{"formula": "cubic CsCuWO4", "sg": "F-43m", "case": "temperature: 600", "xc": "self-consistent phonons (a learned potential corrected by r2SCAN+U, on DFT's structure as the potential relaxed it when warm)", "static ω_min in the supercell (SCPH, 600 K, r2SCAN+U-corrected MLIP) [cm^-1]": -44, "lowest cell-doubling phonon frequency in the static limit (SCPH, 600 K, r2SCAN+U-corrected MLIP) [cm^-1]": -44, "static frequency of the lowest Γ-point optical phonon at 600 K (SCPH, r2SCAN+U-corrected potential) [cm^-1]": -41, "anharmonicity measure σ at 600 K from SCPH with an r2SCAN+U-corrected potential": 0.45, "V(600 K) from SCPH with an r2SCAN+U-corrected interatomic potential [A^3/atom]": 23.07, "lowest T at which the phase is dynamically stable (SCPH, MLFF corrected to r2SCAN+U) [K]": 1230}
{"formula": "cubic AgIn2", "sg": "Fm-3m", "xc": "r²SCAN", "magnetic moment per atom [μB/atom]": 0.0}
{"formula": "trigonal Cs5TlSc2(BO3)4", "sg": "P-3m1", "xc": "r²SCAN", "ε_∞ (r2SCAN)": 3.57}
{"formula": "hexagonal WRe3C2", "sg": "P-6m2", "xc": "r²SCAN", "magnetic moment per atom [μB/atom]": 0.0}